Simulation summary

Q: What does r²SCAN+rVV10 give for WTiS$_{2}$Se$_{2}$ in P3m1, no. 156?
A: The crystallographic density D$_{x}$ is 6.288 g/cm3, the average nearest-neighbor distance is 2.483 Å, the cell length a is 3.369 Å, the lattice parameter c is 12.19 Å and the average of the 6 shortest interatomic distances from the Ti site is 2.415 Å.

Task: estimate the vdW-DF-C09 result for Ti$_{6}$In$_{2}$N in P$\bar{3}$m1, no. 164 (P = 1.5 GPa).
Answer: electronic density of states near the Fermi level (within about 0.2 eV) 1.203 states/eV per atom

Q: What does HSE06+D3(BJ) give for C2H6N10S2 in P-1 (at 4.5 GPa) (remark: doubtful: the cell isn't fully relaxed)?
A: The theoretical E$_{g}$ is 3.0 eV.

Task: estimate the PET-OMAD-S (machine-learned potential) result for HfSiC$_{2}$ in P6$_{3}$mc, no. 186.
Answer: wavenumber of the lowest-lying optical phonon at the Brillouin zone centre (negative if imaginary) 46.93 cm^-1

Q: What does GFN1-xTB (tight binding) give for Nb$_{8}$V in I4/mmm, no. 139 (-2.4% axial strain in the [001] direction)?
A: The E(ε) − E(0) is 1.809 meV/atom and the uniaxial normal stress (compression negative) is -1.640 GPa.

Q: What does HSE03 give for PdPtSi$_{2}$ in P4mm, no. 99?
A: The electronic density of states near the Fermi level (within about 0.2 eV) is 0.148 states/eV per atom.

Task: estimate the SG4 result for Ti$_{3}$Ge in Pm$\bar{3}$n, no. 223.
Answer: formation energy -0.5 eV/atom

Task: estimate the HSE06 result for Ru$_{3}$Si$_{2}$B$_{2}$ in Cmmm, no. 65.
Answer: wavenumber of the lowest-lying optical phonon at the Brillouin zone centre (negative if imaginary) -110.1 cm^-1

Q: What does MACE-MPA-0 (machine-learned potential) give for Co$_{4}$PtFe$_{4}$ in I4/mmm, no. 139?
A: The formation energy is 0.0 eV/atom.

Task: estimate the PBEsol result for BaBiSbO6 in P312 (on the lattice of BaBiAsO6).
Answer: orientationally averaged effective hole mass (harmonic average) 2.579 m0, Voigt–Reuss–Hill shear modulus 35.60 GPa, VRH Young's modulus 96.95 GPa, elastic constant C$_{11}$ 208.5 GPa and elastic constant C$_{12}$ 132.7 GPa

Q: What does r2SCAN give for Ga4BN4As in R3m (at 1 GPa)?
A: The reflectance at 589 nm is 17.04 %, the refractive index at a wavelength of 589 nm is 1.636, the 589 nm extinction coefficient is 0.969, the refractive index at a wavelength of 193 nm is 2.205 and the 193 nm extinction coefficient is 1.356.

Q: What does LDA give for Ga$_{4}$AlBN$_{6}$ in R3, no. 146?
A: The theoretical lowest direct band-gap energy E$_{dir}$ is 2.858 eV.